Simulation summary

[hybrid DFT (HSE06)] ordered In0.5Al0.5P0.25As0.75 (space group P3m1): calculated max. energy gap near E_F = 1.314 eV, calculated gap between the highest occupied and lowest unoccupied levels = 1.314 eV
[hybrid DFT (HSE06)] ordered Ga0.6Al0.4P0.2As0.8 (space group P1), neutral Al antisite on the As site (site 4 of 4), simulation box of 30 atoms: calculated max. energy gap near E_F = 1.086 eV, calculated gap between the highest occupied and lowest unoccupied levels = 0.000 eV